First-principles data

With GGA-PBEsol, we obtain for Sc on the Nb site in cubic NbMoCo4 (F-43m) (substituted fraction x = 1/4) an a-axis length of 6.594 angstrom, an average bond length at the dopant site (16 nearest neighbors) of 2.793 angstrom and a volume change per atom of 0.579 %. Calculations on hexagonal MoVS4 (P-6m2) with PBE+D3(BJ) yield an a-axis length of 3.144 angstrom and a length of lattice vector c of 11.82 angstrom.